First-principles data

Within r²SCAN, tetragonal AcAgOSe [P4/nmm] is found to have an energy above hull of 0.0 meV/atom, a cohesive energy of 5.16 eV/atom, a density of 8.34 g/cm³ and a formation energy with spin-orbit coupling of -2.213 eV/atom.

Within r²SCAN, HfZnGe [P4/nmm] is found to have a states at the Fermi level of 0.40 per eV per atom.

Within r²SCAN, cubic Ba2AgIrO6 [Fm-3m] is found to have a magnetic moment of 0.35 μB per atom.

cubic (NH4)2NbCl6 [Fm-3m] was studied in r2SCAN+rVV10, where its mean Bader charge (N) equals -1.13 e, its mean Bader charge (H) equals 0.50 e, its mean Bader charge (Nb) equals 2.20 e and its mean Bader charge (Cl) equals -0.65 e.

Within r²SCAN, Ba2YF8 [C2/m] is found to have a magnetisation of 0.070 T and a spin polarisation at Fermi level of -100 %.

Within r2SCAN+U, trigonal LaCrTaO6 [P-31c] is found to have a sizes of spin moments (with spin-orbit coupling, Cr) of 1.70 μB and a net spin moment (with spin-orbit coupling) of 2.00 μB per formula unit.

Within r²SCAN, tetragonal La2Cu2Al [P4/mbm] is found to have a colour CIELAB (L*) of 78, a colour CIELAB (a*) of -1, a colour CIELAB (b*) of -1 and a colour CIELAB (C*) of 1.

monoclinic Pr2Ta2O7Cl2 [C2/m] was studied in r²SCAN (remark: 4f levels left out), where its calculated least direct gap slope with log volume equals -2.41 eV and its hydrostatic bulk modulus equals 134 GPa.